First-principles data

Ga2Al4PAs5 (space group P3m1), +3.6% shear strain between [0001] and [1-100]
functional: PBEsol+D3(BJ)
energy relative to the unstrained cell: 2.842 meV/atom
shear stress: 1.148 GPa

Ga2AlAs3 (space group I-4m2), +1% uniaxial strain along [110]
functional: TPSS
energy relative to the unstrained cell: 0.513 meV/atom
uniaxial stress, positive in tension: 0.768 GPa

CrFeCN (space group P3m1), -2.4% biaxial strain in the (0001) plane
functional: MACE-MPA-0 (machine-learned potential)
remark: doubtful
energy relative to the unstrained cell: 18.81 meV/atom
mean in-plane stress, positive in tension: -14.29 GPa

Ge7Si5 (space group Cm), -3.6% biaxial strain in the (001) plane, other dimensions held
functional: Tersoff (force field)
energy relative to the unstrained cell: 38.78 meV/atom
mean in-plane stress, positive in tension: -8.655 GPa

Sn2GeSiO8 (space group P2/m), +3% biaxial strain in the (001) plane
functional: rigid-ion Morse (force field)
energy relative to the unstrained cell: 21.98 meV/atom
mean in-plane stress, positive in tension: 10.93 GPa

Ti2LiNaO4 (space group C2/m), +2% equibiaxial strain in (001), other strain components zero
functional: MACE-MPA-0 (machine-learned potential)
energy relative to the unstrained cell: 7.857 meV/atom
mean in-plane stress, positive in tension: 5.935 GPa

SnGeTi2O8 (space group Pmmm), uniaxial strain ε = -0.8% along [001]
functional: DFT (PBE)
remark: doubtful: it includes the strain energy of another functional's geometry
energy relative to the unstrained cell: 4.144 meV/atom

PtCoW2P2 (space group Pmn21), -0.5% isotropic strain within the (001) plane
functional: PET-MAD-S 1.6 (machine-learned potential)
energy relative to the unstrained cell: 0.746 meV/atom
mean in-plane stress, positive in tension: -1.796 GPa

Ta2LiKO6 (space group C2), +2% isotropic strain within the (010) plane
functional: DFT (PBEsol)
energy relative to the unstrained cell: 4.207 meV/atom
mean in-plane stress, positive in tension: 2.593 GPa

Hg2La (space group P6/mmm), -3% equibiaxial strain in (0001), other strain components zero
functional: PET-OMat-S (machine-learned potential)
energy relative to the unstrained cell: 24.21 meV/atom
mean in-plane stress, positive in tension: -5.213 GPa

cubic perovskite barium stannate, uniaxial [001] strain of -1.5%, laterally clamped
functional: rigid-ion Morse (force field)
energy relative to the unstrained cell: 2.777 meV/atom
uniaxial stress, positive in tension: -4.338 GPa

Al2Ga4N3P3 (space group P3m1), +1% isotropic strain within the (0001) plane
functional: DFT (PBEsol)
energy relative to the unstrained cell: 2.052 meV/atom
mean in-plane stress, positive in tension: 2.266 GPa

B4 zinc oxide, sheared by +1.8% between the [0001] and [11-20] axes
functional: DFT (r2SCAN)
remark: doubtful: it includes the strain energy of another functional's geometry
energy relative to the unstrained cell: 0.495 meV/atom

Ge9Si (space group R3m), -3.6% biaxial strain in the (0001) plane
functional: Tersoff (force field)
energy relative to the unstrained cell: 36.24 meV/atom
mean in-plane stress, positive in tension: -7.563 GPa

TaTiLaO6 (space group Pna21), -0.75% isotropic strain within the (001) plane
functional: DFT (PBE)
energy relative to the unstrained cell: 1.641 meV/atom
mean in-plane stress, positive in tension: -2.457 GPa

Sn2Hf2S7Se (space group Cm), -1% isotropic strain within the (001) plane
functional: SevenNet-0 (machine-learned potential)
energy relative to the unstrained cell: 1.209 meV/atom
mean in-plane stress, positive in tension: -0.809 GPa

TaNb4N5 (space group Amm2), +2.4% biaxial strain in the (010) plane, other dimensions held
functional: MACE-MPA-0 (machine-learned potential)
energy relative to the unstrained cell: 34.24 meV/atom
mean in-plane stress, positive in tension: 19.35 GPa

Ga2TeSe (space group R3m), -3.6% isotropic strain within the (0001) plane
functional: PET-OMAD-S+D3(BJ) (machine-learned potential)
energy relative to the unstrained cell: 21.78 meV/atom
mean in-plane stress, positive in tension: -4.112 GPa

GaInS3 (space group C2/m), +1% equibiaxial strain in (001), other strain components zero
functional: PET-OMAD-S (machine-learned potential)
energy relative to the unstrained cell: 1.945 meV/atom
mean in-plane stress, positive in tension: 1.406 GPa

TiHfPb2O6 (space group I4/m), -2.25% isotropic strain within the (001) plane
functional: PET-OMat-S (machine-learned potential)
energy relative to the unstrained cell: 11.91 meV/atom
mean in-plane stress, positive in tension: -6.505 GPa

HfO2 (space group Pca21), -0.75% biaxial strain in the (001) plane
functional: CHGNet 0.3.0 (machine-learned potential)
energy relative to the unstrained cell: 1.289 meV/atom
mean in-plane stress, positive in tension: -2.576 GPa

GaInPAs (space group Pmm2), uniaxial strain ε = +2.4% along [010]
functional: DFT (PBE)
energy relative to the unstrained cell: 3.745 meV/atom
uniaxial stress, positive in tension: 2.028 GPa

antiferrodistortive STO, uniaxial [001] strain of +3%, laterally clamped
functional: DFT (PBEsol)
energy relative to the unstrained cell: 9.819 meV/atom
uniaxial stress, positive in tension: 8.856 GPa

Ti2ZrBa3O9 (space group Cmm2), +1.6% isotropic strain within the (100) plane
functional: DFT (PBEsol)
energy relative to the unstrained cell: 5.554 meV/atom
mean in-plane stress, positive in tension: 4.236 GPa